DFT results

Formula	Symmetry	Case	Functional	Remark	Isotropic component of the ¹⁷⁷Hf hyperfine tensor [MHz]	Dipolar ¹⁷⁷Hf hyperfine coupling constant T (A∥ = a$_{iso}$ + 2T) [MHz]
monoclinic HfO2	P21/c	Sn on Hf's site next to W on Hf's site, charge 0, spin 1, about C1 symmetry, nucleus: Hf with 7 O at 2.04 to 2.25 Å, 3.41 Å from the atom with the most spin	r2SCAN on HSE06 geometries	hardly checked against measurements for such a metal; the isotropic part lacks core polarization	5.86	0.19